Simulation summary

BaSrPdAu [Amm2] by DFT-r2SCAN => zz component of the Ba electric-field-gradient tensor in its principal axis system -1.58 ×10²¹ V/m², ηQ(Ba) 0.40, absolute value of the nuclear quadrupole coupling constant of barium 9.04 MHz, highest NQR transition frequency for Ba 4.64 MHz, zz component of the Sr electric-field-gradient tensor in its principal axis system -2.02 ×10²¹ V/m², ηQ(Sr) 0.41
VMoRhIr [Pmmm] by DFT-r2SCAN => mean imaginary dielectric constant ε₂ due to interband transitions at wavelengths of 800 to 2500 nm 31
SrTeSe2 [P1] by r2SCAN+rVV10 => distance between the nearest tellurium and selenium atoms 2.58 Å, distance between the nearest strontium and selenium atoms 3.12 Å
Zr4Fe7Si6 [Im-3m] by DFT-r2SCAN => elastic stiffness C11 259 GPa, elastic stiffness C12 82.8 GPa, elastic stiffness C44 103 GPa
TcHICl6 [P1] by r2SCAN+rVV10 => conduction-band density-of-states effective mass 12 m_e, effective density of states in the conduction band at room temperature 1.1e+21 per cm³, energy separation to the next conduction band of the same spin 0.06 eV, effective mass of holes 17 m_e, effective hole mass for density of states calculations 12 m_e, Nv at room temperature 1e+21 per cm³
W2Fe21P6 [Fm-3m] by DFT-HSE06 => theoretical energy band gap 0.0 eV
Mg2Au2Sn [P4/mbm] by DFT-r2SCAN => volume-specific absorption cross-section σ_abs/V of a small sphere in H₂O (400–700 nm) 9.3 μm²/μm³, volume-specific absorption cross-section σ_abs/V of a small sphere in H₂O (700–1350 nm) 2.4 μm²/μm³
RbAcHgO3 [P21/m] by DFT-HSE06 => theoretical Eg^dir 3.93 eV, bandgap calculated with spin–orbit coupling (SOC) 3.64 eV, theoretical lowest direct bandgap including spin-orbit interaction 3.68 eV
Pd3Pt3In [P63/m] by DFT-r2SCAN => density of states at the Fermi level 1.33 per eV per atom
ThSF2 [Pmmn] by DFT-HSE06 => theoretical energy band gap 4.0 eV
DyMnSi [Pnma] by DFT-r2SCAN => mean net atomic charge of Dy from Bader analysis 1.44 e, mean net atomic charge of Mn from Bader analysis 0.17 e, mean net atomic charge of Si from Bader analysis -1.60 e
Y5Pd2In [I4/mcm] by DFT-r2SCAN => formation enthalpy -0.6 eV per atom